DFT results

Task: estimate the HSE06 result for antimony substituting for aluminum in corundum (Al2O3) (charge -1, spin 1/2, about C3 symmetry, nucleus: Al with 6 O at 1.80 to 1.99 Å, 3.94 Å from the atom with the most spin, mean of 3 alike).
Answer: quadrupole coupling constant C_Q(²⁷Al) -5.30 MHz, electric field gradient asymmetry parameter 0.62, spin-up minus spin-down electron count in the atom's Voronoi cell 0.002 electrons and local p-channel spin population (PAW-sphere projection) 0.001 electrons